FeRu3Al8 (Immm) was studied in DFT-PBEsol (remark: doubtful: it relaxed to a cell whose proportions differ from the given one's by over 8%), where its D(E) averaged from about 0.4 eV below to about 0.4 eV above EF equals 0.263 states/eV per atom, its GH equals 122.4 GPa, its Young's modulus (Voigt–Reuss–Hill average) equals 297.3 GPa, its Γ-point frequency of the computational cell's topmost phonon branch equals 453.2 1/cm, its ΔE_mix vs. I4/mmm RuAl2 and I4/mmm FeAl2 equals 11.08 meV per atom and its polycrystalline Poisson's ratio ν (Hill average) equals 0.214.

Within PBEsol+SOC, trigonal Ni9In2Sb (nickel indium antimonide) (P-3m1) is found to have a net spin moment of 0.05 μB per atom.

CoNiCuIn (Pmmm) was studied in PET-OMat-S (machine-learned potential) (remark: doubtful: the cell and its end members may not have kept one structure), where its ΔE_mix vs. P4/mmm Ni2CuIn and P4/mmm Co2CuIn equals 18.98 meV per atom.

Li3Au4Zn (P4/mmm) was studied in GAM (remark: doubtful: it relaxed to a cell whose proportions differ from the given one's by over 8%), where its D(E) averaged from about 0.2 eV below to about 0.2 eV above EF equals 0.259 states/eV per atom.

monoclinic Ag-Cu-In compound Ag3CuIn2 (Pm) was studied in hybrid DFT (HSE06), where its D(E) averaged from about 0.2 eV below to about 0.2 eV above EF equals 0.228 states/eV per atom.

monoclinic CaPtAs2O8 (C2/m) was studied in DFT (r2SCAN), where its a-axis length equals 8.006 Å, its b equals 5.460 Å, its unit cell dimension c equals 7.125 Å, its density equals 5.473 g/cm3, its mean nearest-neighbor separation equals 1.769 Å and its ∠(a, c) of the conventional cell equals 91.73 degrees.

tetragonal V-Cr compound V7Cr (I4/mmm) ((001) in-plane biaxial strain of +3%, no out-of-plane cell relaxation) was studied in DFT (r2SCAN), where its D(E) averaged from about 0.2 eV below to about 0.2 eV above EF equals 1.645 states/eV per atom, its strain energy per atom equals 30.83 meV per atom and its mean in-plane stress σ∥ (positive = tensile) equals 11.81 GPa.

tetragonal Ca-Ir-Al compound CaIr2Al3 (P4/mmm) was studied in DFT-PBEsol, where its D(E) averaged from about 0.2 eV below to about 0.2 eV above EF equals 0.264 states/eV per atom, its GH equals 83.67 GPa, its Young's modulus (Voigt–Reuss–Hill average) equals 205.4 GPa, its elastic tensor component C11 equals 269.6 GPa, its elastic tensor component C12 equals 60.87 GPa and its elastic tensor component C13 equals 79.48 GPa.

rhombohedral GaAl3BAs5 (R3m) ((0001) in-plane biaxial strain of -2.25%, no out-of-plane cell relaxation) was studied in hybrid DFT (HSE06), where its minimum optical phonon frequency ω_min at the Γ point (imaginary modes negative) equals 50.42 1/cm.

Within HSEsol, cubic Cs2AuCl (cesium gold chloride) (Fm-3m) (remark: without LO-TO splitting) is found to have a maximum zone-center phonon frequency (no LO-TO splitting) of 84 1/cm.

Within DFT-PBEsol, tetragonal Ti-V-Rh compound Ti2VRh (P4/mmm) is found to have a formation energy from the elements of -0.45 eV atom⁻¹.

Within PET-OMat-S (machine-learned potential), rhombohedral ordered Sn0.4Si0.4Ge0.2 (R3m) is found to have an elastic tensor component C44 of 30.31 GPa, a Γ-point frequency of the computational cell's topmost phonon branch of 378.5 1/cm, a ΔE_mix vs. R3m Sn2Si3 and R3m Sn2Ge3 of 15.31 meV per atom, a polycrystalline Poisson's ratio ν (Hill average) of 0.240, a Vickers hardness (empirical model) of 5.060 GPa and an isotropic aggregate VP of 4.669 km s⁻¹.